an extra Al atom in amorphous SiO2 of low density, mean over cells' lowest sites; DD-PBE0 on r2SCAN geometries (remark: not checked against measurements; the glass is a bond-switching model; charge or spin leaves the guest in some cells); E(2+/+) - E_VBM: 4.45 eV
Pt(CH2CHCH2)2 + HCl → Pt(CH2CHCH2)Cl + CH3CHCH2 (gas-phase protonolysis); transition-state theory with Eckart tunneling on CCSD(T)//ωB97X-D3(BJ) (remark: the same calculation in ωB97M-V missed its lab check on rates; a lower saddle may exist; its basis overbinds saddles with such heavy atoms, so the barrier is probably too low); log10 k_HPL at 100 °C (k in cm³/molecule/s): -24.3; log10 k_HPL at 200 °C (k in cm³/molecule/s): -21.9; log10 k_HPL at 300 °C (k in cm³/molecule/s): -20.3; log10 k_HPL at 400 °C (k in cm³/molecule/s): -19.2
amorphous multicomponent oxide with In, Ga and Zn cations in a mole ratio of 1:3:2, O atom (bonded to 1 Ga and 3 Zn; to 1 Ga and 2 Zn without the defect; 2.70 Å from the defect) at an O vacancy holding one H (charge +1; as H on metal; the missing O was bonded to 1 In, 1 Ga and 1 Zn; nearest metals Zn at 1.7 Å, Ga at 2.0 Å, In at 2.6 Å, Ga at 3.1 Å and Ga at 3.2 Å); r2SCAN (remark: such values missed their lab check; a learned potential made the glass; the sign means little, as η is near 1); electric quadrupole coupling constant C_Q of the O-17 nucleus: 3.49 MHz; ηQ: 0.93
reaction AlH2(dmap)* → AlH2* + dmap* on Cu(111), dmap: 1-dimethylamino-2-propoxide; rev-vdW-DF2 (remark: this method missed its lab check; only an estimate, as no saddle converged; further bonds break past the saddle); activation barrier relative to the adsorbed reactant: 2.02 eV; apparent activation energy relative to the gas-phase reactant: 0.38 eV
gas-phase reaction AlH(CH3)Cl → AlCl + CH4; r2SCAN-D4//PBE0-D3(BJ) (remark: not checked against measurements); 298 K enthalpy of reaction: 76.8 kJ/mol
freestanding Al2O3 thin film with (001) surfaces and 4 cation layers derived from the bulk θ structure (C2/m), orientation given in the axes of a 11.8 × 2.9 × 5.6 Å cell, both faces clean; HSE06 on r2SCAN+rVV10 geometries (remark: not checked against measurements; it may have no barrier to the lower form; only metastable; the k-mesh can miss a band edge); Eea relative to the bulk conduction-band edge (mean of both sides): 1.85 eV
gas-phase formation of MoO(SiH3)Cl3 and SiH3Cl from MoOCl4 and Si2H6 by silylation; ωB97M-V//ωB97X-D3(BJ) (remark: not checked against measurements); H(products) − H(reactants) at 298 K: -81.1 kJ/mol; ΔG_rxn (100 °C, 1 bar): -85.1 kJ/mol; ΔG_rxn (200 °C, 1 bar): -85.8 kJ/mol; ΔG_rxn (300 °C, 1 bar): -86.4 kJ/mol; ΔG_rxn (400 °C, 1 bar): -86.8 kJ/mol
reaction Ir(EtCp)(cod)(g) + Al(CH3)3(g) → IrAl(s) + 18/7 cyclo[C(CCH2)CHCHCHCH](g) + 51/7 H2(g), cod: 1,5-cyclooctadiene; CCSD(T) with measured sublimation enthalpies and rev-vdW-DF2's formation energy of the solid; enthalpy change of the reaction at 298 K: 6.93 eV
diamond-cubic Ge (space group Fd-3m), point defect C_{Ge}, uncharged; r2SCAN + T-matrix (remark: not checked against measurements); resonant frequency of phonon–defect scattering: 3.8 THz
reduced-density amorphous InGaZnO4 (ρ = 5.24 g cm⁻³), In atom (bonded to 5 O; 3.39 Å from the defect) at an O vacancy holding two H (charge +2; as one H on metal and a hydroxyl; the missing O was bonded to 2 Ga and 2 Zn; nearest metals Ga at 1.8 Å, Ga at 1.9 Å, Zn at 2.6 Å, Zn at 3.4 Å and Zn at 3.6 Å); LAK on r2SCAN geometries (remark: such values missed their lab check, which had only other elements; a learned potential made the glass; includes a lasting rearrangement of the glass); ¹¹⁵In NQCC (C_Q): -244 MHz
zinc-blende Si0.5Ge0.5, point defect Re_{Si}, an ordered alloy, charge -1, atom: Ge with 1 Re at 2.40 Å and 3 Si at 2.41 Å, 2.4 Å from the defect; HSE06 ΔSCF on r2SCAN geometries (remark: such values missed their lab check; one k-point can split like atoms by about 0.3 eV); change in germanium 2p binding energy from its perfect-crystal value: -0.82 eV
diamond cubic Si (space group Fd-3m), interstitial vanadium (V, which isn't a vacancy), charge +1, spin 2, about D2d symmetry, nucleus: Si with 4 Si at 2.35 to 2.36 Å, 4.52 Å from the atom with the most spin, mean of 8 alike; r2SCAN on HSE06 geometries (remark: the ground state is unsure; the isotropic part lacks core polarization); Si-29 contact hyperfine constant: -4.11 MHz; A_dip(²⁹Si) (A∥ = A_iso + 2A_dip): -0.12 MHz
single tin atom adsorbed on a suspended GaS monolayer; HSE06 (remark: such values missed their lab check); E(0/-) - E_VBM: 2.85 eV; E_CBM - E(0/-): 0.39 eV; CTL (0/-1) w.r.t. vacuum: -3.92 eV
the reaction cyclo[CH(CH2CH3)CH2CH2CH2CH2]* → cyclo[C(CH2CH3)CH2CH2CH2CH2]* + H* on Ni(111); harmonic transition-state theory on RPBE//rev-vdW-DF2; log10(k_rev/s⁻¹) at 300 °C, per site at unit coverages: 8.8; log10 of the probability of reaction per surface impingement from the gas at 300 °C: -19.3
amorphous multicomponent oxide with In, Ga and Zn cations in a mole ratio of 2:3:1, metal with a share of the trapped electrons at an O vacancy holding one H (charge -1; with two electrons trapped on metals); LAK on r2SCAN geometries (remark: such values missed their lab check, which had only other elements; a learned potential made the glass; most sites may ionize in a larger cell; some sites include a lasting rearrangement of the glass; most sites are probably less stable than at charge +1); unsigned ¹¹⁵In QCC (C_Q), avg. of 5 In sites: 215 MHz; magnitude of the ¹¹⁵In NQCC C_Q, lowest of 5 In-occupied sites: 91 MHz; largest ¹¹⁵In NMR quadrupolar coupling magnitude C_Q among 5 sites where the atom in question is indium: 346 MHz; SD (1σ) of abs(C_Q) for ¹¹⁵In over 5 In sites: 93 MHz
O_i point defect near the interface of a-Al2O3 on a-InGaZnO4, z = 5.0 Å into a-Al2O3 (z = 0 at interface 2), bonding neighbors: q = 0, 2 Al + 1 O, and q = -2, 3 Al; HISS (remark: one site in one model; shallow levels aren't counted); thermodynamically stable charge state with EF at the valence band maximum of amorphous InGaZnO4: 0.00 e; stable charge state at the CBM of amorphous InGaZnO4: -2 e
the midpoint of the slip by 1/6[11-2] on (111) in a random fcc Cu0.917Ti0.083 alloy, without segregation; r2SCAN (remark: this method probably overstates the magnetism; rough); out-of-plane expansion at the fault: 0.05 angstrom
vacuum-separated ZrO2 (100) slab containing 8 cation planes and constructed from the tetragonal structure (space group P42/nmc), HCl adsorbed on both surfaces at 3 per 37 Å² each, indexed to lattice parameters 3.6, 3.6 and 5.2 Å; LDA on r2SCAN+rVV10 geometries (remark: not checked against measurements); γ_surf (mean of both faces, relative to the crystal and free HCl at 0 K): -0.67 J/m2; excess energy over the bulk monoclinic (P21/c) polymorph and free HCl molecules at 0 K: -140.3 meV per cation; energy of the parent bulk crystal relative to the bulk monoclinic (P21/c) phase: 54.7 meV per cation
a-SiO2 with a surface OH coverage of 4.1 per nm², MoO2Cl2 adsorbed on a full inhibitor layer of methanesulfonic acid (bound by MeSO3H + OH* → CH3SO3* + H2O; 3.4 per nm²), 1.45 nm² surface unit cell; transition-state theory on ωB97M-V//r2SCAN+rVV10 (remark: not checked against measurements; one patch of a glass that a learned potential made; the slab has a lower form; with estimated vibrations); Arrhenius activation energy for molecular desorption (400 °C): 0.53 eV; log10[k_des,mol (s⁻¹)] at 250 °C: 11.3; log10[k_des,mol (s⁻¹)] at 400 °C: 12.4; log10[k_des,mol (s⁻¹)] at 550 °C: 13.1
bond scission in Ta(NH)Br5* to give TaBr5* and NH* on the N-terminated ε-TaN(10-11) slab; rev-vdW-DF2 (remark: this method missed its lab check; only an estimate, as no saddle converged; a reactant or product has no intact minimum; further bonds break past the saddle); activation barrier relative to the adsorbed reactant: 0.59 eV
loss of I⁻ from gaseous MoI4⁻ to give MoI3; ωB97M-V//ωB97X-D3(BJ) (remark: not checked against measurements); 0 K dissociation energy: 2.39 eV
monoclinic HfO2(-111) hydroxylated to 2.3 bridged and 2.3 terminal OH groups/nm², C atom (in C10H24MoN3; bonded to N and 3 C; C-N 1.44 Å, C-C 1.53 to 1.54 Å) of the adsorbed product of the step O-H* + Mo(NtBu)2(NMe2)2 → O-Mo(NtBu)2(NMe2)* + HNMe2, coverage = 0.76/nm2; PBEsol ΔSCF on r2SCAN+rVV10 geometries (remark: not checked against measurements; the product may have lower forms); core-level C 1s binding-energy shift (relative to C bonded to N and 3 C in gaseous Mo(NtBu)2(NMe2)2): 0.30 eV
gaseous WOF4(OMe2), name: (dimethyl ether)tetrafluorooxotungsten; ωB97M-V//ωB97X-D3(BJ); W 5d character of the excess-electron orbital in the relaxed anion: 71 %; F 2p character of the excess-electron orbital in the relaxed anion: 23 %; excess-electron MO fraction outside the free atoms' occupied AO shells (optimized anion): 6 %; r_rms of the extra electron's orbital in the relaxed anion: 1.3 angstrom
amorphous multicomponent oxide with In, Ga and Zn cations in a mole ratio of 5:1:6, Ga atom (bonded to 4 O; 3.98 Å from the defect) at an O vacancy holding two H (charge +2; as one H on metal and a hydroxyl; the missing O was bonded to 2 In and 1 Ga; nearest metals Ga at 1.7 Å, In at 2.1 Å, Zn at 3.2 Å, In at 3.3 Å and Zn at 3.4 Å); r2SCAN (remark: such values missed their lab check; a learned potential made the glass); ⁷¹Ga quadrupolar coupling constant C_Q: -12.7 MHz; ηQ: 0.70